Computed values

HSE06 hybrid DFT predicts that Ga$_4$N$_3$P (space group #156) has a volume per atom of 13.3 Å³ per atom.
r2SCAN+SOC predicts that La$_3$Te$_2$S (space group #164) (at 6 GPa) has a volume per atom of 28.8 Å³ per atom.